Simulation summary

F₆Fe₂Rb (Imm2, orthorhombic)
functional: r²SCAN+U
crystal density: 3.93 g/cc

NaLaTa2O7 (I-4m2)
functional: HSE06
magnetization M: 0.00 μB per atom

vanadium dioxide (VO₂) (P4₂/nmc, tetragonal)
functional: PBE
magnetization M: 0.33 μB per atom

AlCuGd (P-62m, hexagonal)
functional: r2SCAN
crystal density: 7.11 g/cc
signed distance to the hull of all other phases (positive above): -34 meV/atom
crystal binding energy relative to isolated atoms: 4.28 eV atom⁻¹
D(EF): 0.51 per eV per atom

EuCuSi (Pnma)
functional: r2SCAN
average volume per atom: 19.1 Å3/atom

Fe₂GeO₅ (P-1, triclinic)
functional: r2SCAN
average volume per atom: 11.0 Å3/atom

Bi₃HO₄S (Cmc2₁, orthorhombic)
functional: r²SCAN+rVV10
ΔEf: -1.17 eV atom⁻¹

CaSe₄SnSr₂ (Cm, monoclinic), start: r²SCAN
functional: GW (G0W0 from r²SCAN)
theoretical bandgap: 1.51 eV